Formula  Symmetry  Theory  Remark  Formation energy referenced to the P21/m phases of CuI2Br and CuI2Cl [meV/atom]
monoclinic Cu2I4BrCl  Pm, monoclinic  rSCAN  doubtful: it includes the strain energy of another functional's geometry  1.973